HgPbTe2 (space group P63mc) | GGA-PBEsol | formation energy -0.11 eV per atom
Zn2Cd2SSe2Te (space group Amm2) | HSE06 (remark: doubtful: it includes the strain energy of another functional's geometry) | formation energy -0.72 eV per atom
Ti2Cu2GeSiSb2 (space group P-4m2) | r2SCAN+SOC | formation energy -0.28 eV per atom
TiWAl6 (space group C2/m) | GGA-PBEsol | formation energy -0.29 eV per atom
Ti2SiBiTe2 (space group P-4m2) | LDA | formation energy -0.38 eV per atom
Zr2PdSi2 (space group P4/mbm) | LDA (remark: doubtful: it includes the strain energy of another functional's geometry) | formation energy -0.99 eV per atom
WAu4 (space group I4/mmm) | PBEsol+SOC | formation energy 0.15 eV per atom
CaMg2Ir (space group Cmcm) | HSE06 (remark: doubtful: it includes the strain energy of another functional's geometry) | formation energy -0.37 eV per atom